Simulation summary

With DFT (PBEsol), we obtain for GeSi7 (I-42m) an elastic stiffness constant C<sub>33</sub> of 151.8 GPa, an elastic stiffness constant C<sub>44</sub> of 72.99 GPa, a polycrystalline Poisson's ratio ν (Hill average) of 0.227, an empirically estimated Vickers hardness of 9.155 GPa, a longitudinal wave velocity of the polycrystalline aggregate of 7.906 km s⁻¹ and a transverse acoustic velocity v<sub>T</sub> in polycrystalline form of 4.699 km s⁻¹.